{"formula": "Zn at the Σ5 (001) twist GB in fcc Rh", "case": "one segregated atom for every 0.72 nm² of boundary", "xc": "r2SCAN", "remark": "not checked against measurements", "free-surface segregation energy from a substitutional site in bulk Rh (negative if bound) (solute at its most stable site on either fracture surface) [eV]": -0.60}
{"formula": "tungsten at the coincidence-lattice interface of rhodium (111) with the nitrogen-terminated (111) face of TiN", "case": "Γ = 1/1.00 atoms/nm², 16:13 interface supercell, twisted by 13.9°, TiN lattice strained -0.4% and -0.4%", "xc": "r2SCAN", "remark": "not checked against measurements; an idealized interface, with no sites tried inside the TiN; the host has moments that may be an artifact", "free-surface segregation energy from a substitutional site in bulk Rh (negative if bound) (solute on the TiN fracture surface) [eV]": 0.72}
{"formula": "chlorine at the coincidence interface of rhodium (111) with silicon-terminated 3C-SiC(111)", "case": "Γ = 1/0.75 atoms/nm², 4:3 interface supercell, twisted by 30°, SiC lattice strained 0.7% and 0.7%", "xc": "r2SCAN", "remark": "not checked against measurements; an idealized interface, with no sites tried inside the SiC; the conductor would break within itself first", "free-surface segregation energy from a substitutional site in bulk Rh (negative if bound) (solute on the Rh fracture surface) [eV]": -4.98}
{"formula": "Cu at the coincidence interface of Rh(111) with Ta-terminated WC-type TaN(0001)", "case": "one solute atom per 1.00 nm², matched at 16:13 surface cells, rotated by 13.9°, TaN strained by 1.5% and 1.5%", "xc": "r2SCAN", "remark": "not checked against measurements; an idealized interface, with no sites tried inside the TaN; the host has moments that may be an artifact; the conductor would break within itself first", "free-surface segregation energy from a substitutional site in bulk Rh (negative if bound) (solute on the Rh fracture surface) [eV]": -0.40}